First-principles data

With r2SCAN shifted to the HSE06 gap, we obtain for monoclinic K2Tl2OsO6 (potassium thallium osmium oxide) in C2/m a linear absorption coefficient (direct transitions, 589 nm) of 28 per μm.